DFT results

| Compound | Symmetry | System | Theory | Result |
|---|---|---|---|---|
| SrMnN2 | P21/c | - | r2SCAN shifted to the HSE06 gap | refractive index at 589 nm 2.61 |
| mercury iridium bromide Hg2IrBr8 | C2/m | 193Ir Mössbauer spectrum | r2SCAN+rVV10 | iridium quadrupole splitting Δ -3.23 mm/s; V_zz at the Ir nucleus -21.0 ×10²¹ V/m²; iridium electric field gradient (EFG) asymmetry parameter 0.02 |
| Zr2WO4(PO4)2 | Pbcn | W on Zr's site | r2SCAN with HSE06 band edges | (+1/+2) defect level above the top of the valence band 2.78 eV; (+1/+2) defect level below the bottom of the conduction band 2.50 eV; (0/+1) defect level above the top of the valence band 3.68 eV; (0/+1) defect level below the bottom of the conduction band 1.59 eV; (-1/0) defect level above the top of the valence band 4.49 eV; (-1/0) defect level below the bottom of the conduction band 0.79 eV |
| Ti3V3Au2 | R32 | - | r2SCAN meta-GGA | V_zz at the Au nucleus -2.47 ×10²¹ V/m²; gold electric field gradient (EFG) asymmetry parameter 0.00; Au quadrupolar coupling magnitude 32.7 MHz; highest zero-field quadrupole resonance frequency of the Au nuclei 16.4 MHz |
| Sr2Ca6Au intermetallic | Fm-3m | - | r2SCAN meta-GGA | V_zz at the Ca nucleus -2.31 ×10²¹ V/m²; Ca quadrupolar coupling magnitude 2.28 MHz; highest zero-field quadrupole resonance frequency of the Ca nuclei 0.489 MHz |
| sodium copper mercury bromide Na2CuHgBr6 | P1 | - | r2SCAN+U+rVV10 | Hg quadrupolar coupling magnitude 361 MHz; highest zero-field quadrupole resonance frequency of the Hg nuclei 181 MHz |
| Fe2Rh4Ir3 intermetallic | C2/m | - | r2SCAN meta-GGA | iron electric field gradient (EFG) asymmetry parameter 0.43 |
| Zr5IrCu4 intermetallic | P4/mmm | 193Ir Mössbauer spectrum | r2SCAN meta-GGA | iridium quadrupole splitting Δ -1.85 mm/s; V_zz at the Ir nucleus -12.0 ×10²¹ V/m²; iridium electric field gradient (EFG) asymmetry parameter 0.00 |
| GeTe(111) (Fm-3m)/BiF3(100) (Pnma) heterointerface | - | - | r2SCAN+rVV10 with HSE06 band edges | barrier height for electrons going from BiF3 to GeTe -0.58 eV |
| lanthanum scandium iridium oxide LaScIrO6 | P-31c | - | r2SCAN meta-GGA | V_zz at the Ir nucleus -0.50 ×10²¹ V/m²; iridium electric field gradient (EFG) asymmetry parameter 0.42; Ir quadrupolar coupling magnitude 9.79 MHz; highest zero-field quadrupole resonance frequency of the Ir nuclei 5.04 MHz |
| MgCoSn4 intermetallic | P4/mmm | - | r2SCAN+SOC | cobalt orbital moment m_orb for S ∥ c 0.070 μ_B; m_L(Co) with spins along the a direction 0.077 μ_B |
| KLaP4O12 | P21 | at 300 K | r2SCAN meta-GGA | a-axis lattice thermal conductivity 1.4 W/m·K; lattice contribution to the b-axis thermal conductivity 0.87 W/m·K; LTC along the c-axis 0.96 W/m·K |